First-principles data

## BeZnCd2SeTe3 (Amm2)
DFT-HSE06 results
density: 5.518 g/cm3
average distance from each atom to its closest neighbor: 2.525 Å
a-axis length: 4.278 Å
cell parameter along the b axis: 8.607 Å
cell length c: 12.44 Å
average distance d_avg from Be to the 4 nearest atoms: 2.484 Å